Calculated properties

AsH3 on the bare (10-10) surface of wurtzite ZnO, molecular adsorption, coverage 0.75 nm⁻²
functional: HSE06-D3//r²SCAN+rVV10
remark: not checked against measurements
adsorption energy (negative if bound): -0.94 eV

bare Ge(100), with buckled dimers (p(2×2)), surface Ge atom (bonded to 3 Ge, and to C of the adsorbate; 0.5 Å below the adsorbate-free surface's top heavy atom) beside intact adsorbed MgCp2, coverage 0.78 per nm²
functional: PBEsol ΔSCF on r²SCAN+rVV10 geometries
remark: its lab check passed, but had no case like this; partly dissociated, with a bond stretched by over 18%; a 3p hole stands in for the 3d one
core-level Ge 3d5/2 binding energy (from the vacuum level of the adsorbate-free surface, calibrated to one measured line): 33.93 eV
core-level Ge 3d5/2 binding-energy shift (relative to the substrate's own line): 0.11 eV

theta-Al2O3, O vacancy defect (VO), at the O site with 3 Al neighbors (average distance 1.79 Å), spin moment 0 μB in the 0 charge state and 1 μB in the -1 charge state
functional: HSE06 + one-dimensional multiphonon theory
remark: such values missed their lab check badly, and real capture can be far faster
direct multiphonon capture cross-section at 300 K (electron capture at charge 0): 1.9e-18 cm²
direct multiphonon capture cross-section at 150 K (electron capture at charge 0): 1.2e-19 cm²
direct multiphonon capture cross-section at 450 K (electron capture at charge 0): 1.3e-17 cm²
direct multiphonon capture coefficient at 300 K (electron capture at charge 0): 3.5e-11 cm³/s
activation energy of the capture cross-section near 300 K (electron capture at charge 0): 0.13 eV

MgZnO2 (Pmc21) with Sb on 3.12% of the Mg sites (6.6×10²⁰ cm⁻³), ordered alloy, periodic array of neutral dopants, at the undoped r2SCAN lattice, no spin-orbit coupling
functional: LAK on r²SCAN geometries
remark: not checked against measurements; one dopant per cell can't show mixed charge states
number of free electrons per dopant: 1

substrate-free ZrO2 film with a thickness of 5 cation layers, cut parallel to the (111) plane of the polar Pca21 crystal, bulk P along [001], NH-substituted surfaces (2 O replaced per 46 Å² on each)
functional: r²SCAN on r²SCAN+rVV10 geometries
remark: not checked against measurements; sensitive to the arrangement of H
vacuum level at the polarization's positive face minus that at its negative face: -1.26 eV

hydroxylated monoclinic HfO2(-111), with 2.3 terminal OH and 2.3 bridging OH per nm², F atom (bonded to Ti; accepting an H bond from O; one of 2 alike) of intact adsorbed TiF4, coverage 0.76 per nm²
functional: r²SCAN ΔSCF on r²SCAN+rVV10 geometries
remark: not checked against measurements
core-level F 1s binding-energy shift (relative to F bonded to Ti in gaseous TiF4): -3.04 eV
initial-state part of the F 1s shift (relative to F bonded to Ti in gaseous TiF4): -1.53 eV
final-state (screening) part of the F 1s shift (relative to F bonded to Ti in gaseous TiF4): -1.51 eV

Ti impurity in a Σ5(001) twist boundary of FCC Cu, taking the place of copper atoms, 3.13 solute atoms per square nanometre
functional: r²SCAN + Landauer transport
remark: this method missed its lab check on pure metals' clean boundaries; what a magnetic solute adds depends strongly on the functional; the functionals differ on the solute's moment; may not be converged
specific resistance added to the clean boundary's: 0.534 fΩ m²
specific resistance: 0.692 fΩ m²
mean electron reflection probability: 43.4 %
Landauer conductance per area: 0.6262 ×10¹⁵ S/m²

aqueous Zn(OH)(H2O)2-TeH, before any attack on the bond shown by the dash
functional: ωB97M-V/SMD//B3LYP-D4
Zn-Te Wiberg bond order (bond to the leaving group): 0.44
intrinsic atomic orbital charge on the central Zn: 1.42 e
intrinsic atomic orbital charge on the leaving Te: -0.66 e
HOMO energy: -8.039 eV
LUMO energy (may be a diffuse state): 0.614 eV

gas-phase reaction Nb(SiH3)F4 → NbF4 + SiH3
functional: a collision-limit estimate on r²SCAN-D4//PBE0-D3(BJ)
remark: not checked against measurements
log10 of an upper bound on the high-pressure rate constant in s⁻¹ (200 °C): -1.3
log10 of an upper bound on the high-pressure rate constant in s⁻¹ (300 °C): 2.0
log10 of an upper bound on the high-pressure rate constant in s⁻¹ (400 °C): 4.4

diffusion of the pair of substitutional Ni and a vacancy on Ru sites along the Σ3 (111)[1-10] symmetric tilt grain boundary in CsCl-type RuAl
functional: PBEsol
remark: not checked against measurements
segregation energy from the same defect in bulk RuAl (negative if bound): -0.92 eV

the reaction Hf(NH3)CpCl* → HfCpCl* + NH3* on Hf/N-terminated HfN(100)
functional: r²SCAN+rVV10//rev-vdW-DF2
remark: the same calculation in rev-vdW-DF2 missed its lab check
activation barrier from the adsorbed reactant: 0.17 eV

a free-standing (001) film of 6 cation layers cut from monoclinic (P21/c) ZrO2, 2×1 cell, bare, doped with 1 Ti for Zr per 54 Å² cell, dopants in the outermost cation layer
functional: r²SCAN+rVV10
remark: not checked against measurements
solution energy (taking up rutile TiO2 and giving off monoclinic ZrO2): -0.582 eV per Ti
change on doping in the vacuum-level step (face near the dopants minus far face): -0.09 eV

gaseous MoCp2(OMe), name: bis(cyclopentadienyl)(methoxo)molybdenum
functional: binary-encounter-Bethe (BEB) theory on G0W0 levels//ωB97X-D3(BJ)
remark: not checked against measurements
total electron-impact ionization cross section at 8 eV: 0.845 Å²
total electron-impact ionization cross section at 10 eV: 2.32 Å²
total electron-impact ionization cross section at 12 eV: 4.62 Å²
total electron-impact ionization cross section at 15 eV: 8.71 Å²
total electron-impact ionization cross section at 20 eV: 16.3 Å²
total electron-impact ionization cross section at 30 eV: 27.1 Å²

hexagonal GaN, complex of a N vacancy defect and a substitutional S impurity at the N site (VN–SN), charge +1, spin 1/2, about C1 symmetry, nucleus: N with 4 Ga at 1.93 to 1.95 Å, 1.93 Å from the atom with the most spin
functional: HSE06
net p spin on the atom (in its PAW sphere): 0.039 electrons

Si interstitial near the SiO2/Si3N4 interface, d = 2.3 Å into a-Si3N4 (interface 1), coordination 2 N for charge +2 and 1 N + 3 Si for charge -2
functional: HSE06
remark: one site in one model; includes a wider rearrangement of the stack; the defect moves or rebonds away from this site; not converged with the cell's size; this method missed its lab check
effective correlation energy U (charge -1): 0.01 eV

α-cristobalite SiO2(101) with 4.9 single silanols per nm², band of the C-H stretch of CH3 bonded to N (one mode per cell) at the reacting site after the step O-H* + HfCp(NMe2)3 → O-Hf(NMe2)3* + CpH, 1.6 nm² cell
functional: PBEsol
remark: not checked against measurements; the product may have lower forms
infrared intensity (per cell, field normal to the surface): 4.4 km/mol

rhombohedral AlLaO3, substitutional N impurity at the O site (NO), μ_tot(q = +3) = 0 μB, μ_tot(q = +2) = 1 μB, q = +3 in a metastable atomic configuration
functional: HSE06
remark: a lower electronic state was found; one charge is never the lowest (negative U); the carrier changes its orbital on the way; one vibration describes it poorly; such barriers missed their lab check, and real ones can be far lower
classical capture barrier from the configuration-coordinate curves (hole capture at charge +2): 0.37 eV

clean InN(000-1) surface with indium adatoms in a (2×2) arrangement, reaction C3H8(g) → CH(CH3)2* + H* (dissociative adsorption; CH(CH3)2 goes to the In adatom and H to the N rest atom) at an adatom and the nearest rest atom (bare In and bare N), periodic surface cell, 1.30 nm²
functional: HSE06-D3(BJ)//r²SCAN+rVV10
remark: r2SCAN+rVV10 missed its lab check on barriers; a spin crossing wasn't calculated
activation barrier (from the adsorbed state): 0.42 eV
transition-state energy (relative to the separated reactants): -0.11 eV
reverse barrier: 2.46 eV
overall barrier (largest rise from any state to a later one): 0.42 eV

In-Ga-Zn oxide (amorphous, 5:1:3 metal atomic ratio), O atom (bonded to 3 In and 1 Zn at 2.07 to 2.29 Å), non-defective cell, melt-quench realization 6
functional: r²SCAN with semicore states
remark: such values missed their lab check; a learned potential made the glass
quadrupole coupling C_Q of ¹⁷O: 3.78 MHz

acac dissociation from adsorbed Al(C2H5)2(acac) on Al-terminated Ni2Al3(10-11), acac: acetylacetonate
functional: r²SCAN+rVV10//rev-vdW-DF2
remark: this method puts whole depositions too far uphill
reaction energy (each species adsorbed separately): 0.38 eV

O interstitial close to the Si(001)/Si4O5N2 interface, 5.4 Å into the Si from interface 1, bonded to 2 Si at charge 0, Fermi level at the VBM of Si, against O2 molecules
functional: HISS
remark: one site in one model; not checked against measurements
formation energy (charge 0): -3.20 eV

elementary step SiH2I2* → SiH2I* + I* on NiSi(111) (Ni/Si termination, CO precoverage 8.6 nm⁻²), cell cross-section 1.16 nm^2
functional: RPBE//rev-vdW-DF2
remark: the layer rearranges into a higher form than its reference, and a lower one may exist
energy of the transition state relative to the gas-phase reactant: 3.06 eV

gaseous SF5Br, name: bromopentafluorosulfur
functional: binary-encounter-Bethe (BEB) theory on Hartree-Fock orbitals with an ωB97M-V threshold
remark: this method missed its lab check
peak total electron-impact ionization cross section: 10.2 Å²

a shorted capacitor of polar (Pca21) Hf0.5Zr0.5O2 (111) between Rh(111) electrodes, 6 cation planes thick, ordered alloy, fcc Rh strained to fit the film, abrupt single-domain model, polarization counted from cubic fluorite, polarized from bottom to top, with one O vacancy just above cation plane 1 from the bottom (by its place in the cubic fluorite), on a site that is threefold in the bulk, one per 45 Å², neutral cell
functional: r²SCAN+rVV10
remark: not checked against measurements; the vacancy moved to another sort of site, and these values are for that one
vacancy formation energy (relative to O2 at 0 K, uncorrected): 3.20 eV
number of electrons that the defect gives the bottom electrode's own atoms (Bader): 0.88
number of electrons that the defect gives the top electrode's own atoms (Bader): 0.02

oxidative addition Ir(CH2CHCH2)(CO)2(g) + SiH2Cl2(g) → Ir(CH2CHCH2)(SiH2Cl)Cl(CO)2(g)
functional: ωB97X-D3(BJ)
remark: the path may end in a higher isomer of the product
reaction entropy at 298 K and 1 bar: -181.2 J/(mol K)
zero-point contribution to the reaction enthalpy: 7.3 kJ/mol

amorphous In-Ga-Zn oxide (In:Ga:Zn = 2:1:2), O atom (bonded to 1 In, 1 Ga and 2 Zn at 1.87 to 2.57 Å), defect-free, quenched sample 6
functional: r²SCAN with semicore states
remark: such values missed their lab check; a learned potential made the glass
quadrupole coupling C_Q of ¹⁷O: -2.80 MHz

gaseous GaMe(OSiMe3), name: methyl(trimethylsiloxo)gallium
functional: binary-encounter-Bethe (BEB) theory on G0W0 levels//ωB97X-D3(BJ)
remark: not checked against measurements
total electron-impact ionization cross section at 8 eV: 0.0381 Å²
total electron-impact ionization cross section at 10 eV: 0.284 Å²
total electron-impact ionization cross section at 12 eV: 0.968 Å²
total electron-impact ionization cross section at 15 eV: 3.14 Å²
total electron-impact ionization cross section at 20 eV: 8.13 Å²
total electron-impact ionization cross section at 30 eV: 14.9 Å²

dissociation of adsorbed Ta(CH3)3Cl2 into adsorbed Ta(CH3)2Cl2 and CH3 on Al-terminated Al3Ta(110) with 17.2 preadsorbed H atoms per nm², cell cross-section 1.4 nm^2
functional: harmonic transition-state theory on RPBE//rev-vdW-DF2
remark: the surface itself rearranges; the layer rearranges into a higher form than its reference, and a lower one may exist; the search may have missed a lower arrangement of the layer; may include a further rebuilding of the surface; any barrier to entering the layer is left out; only an estimate, as no saddle converged; may be too fast, as any rise to the separated fragments isn't counted; DFT didn't follow the whole path
log10 of the reaction probability per collision from the gas (300 °C, if the layer doesn't block it): -22.4

In-Ga-Zn oxide (amorphous, 3:1:2 metal atomic ratio), Zn atom (bonded to 4 O; 1.83 Å from the defect) at an O vacancy (charge +2; the missing O was bonded to 1 In, 1 Ga and 1 Zn; nearest metals Zn at 1.8 Å, Ga at 2.0 Å, In at 2.6 Å, In at 3.3 Å and In at 3.4 Å)
functional: LAK on r²SCAN geometries
remark: such values missed their lab check; a learned potential made the glass; the structure isn't a minimum in HSE06
quadrupole coupling C_Q of ⁶⁷Zn: 14.3 MHz

aqueous cleavage of the Si-H bond of Si(CH3)3-H (a cluster model of hydrogen-rich SiC or SiCO) by F⁻, 1 M etchant, 3 more waters treated explicitly, associative channel, distinct from the lowest-lying path found
functional: LC-ωPBE-D3(BJ)/SMD//B3LYP-D4
remark: this method missed its lab check
Gibbs energy barrier at 25 °C (largest rise from the reactants or any minimum reached first): 124.3 kJ/mol

HfO4Zr [Pc], complex of a substitutional N impurity at the O site and a substitutional Ga impurity at the Hf site (NO–GaHf), polar orthorhombic phase, Hf and Zr in alternate (001) planes, charge +3, spin 1/2, on the O site with 1 Hf and 2 Zr at a mean 2.11 Å, about C1 symmetry, nucleus: O with 1 N at 1.35 Å, 1 Hf at 2.16 Å and 1 Zr at 2.36 Å, 1.35 Å from the atom with the most spin
functional: HSE06
principal ¹⁷O hyperfine value (smallest in size): 10.2 MHz
principal ¹⁷O hyperfine value (middle in size): 12.8 MHz
principal ¹⁷O hyperfine value (largest in size): -52.3 MHz
core-polarization part of the isotropic ¹⁷O hyperfine coupling: 15.3 MHz

calcium and tantalum co-doped Hf0.5Zr0.5O2, antipolar orthorhombic phase (Pbca), at 3.12% and 6.25% of cation sites, respectively, zero external stress, random alloy modelled by one Zr15Hf14Ta2CaO64 SQS
functional: r²SCAN+rVV10
mean Bader charge of Ta: 3.04 e
mean Bader charge of Hf: 2.73 e
mean Bader charge of Zr: 2.69 e
mean Bader charge of Ca: 1.58 e
mean Bader charge of O: -1.35 e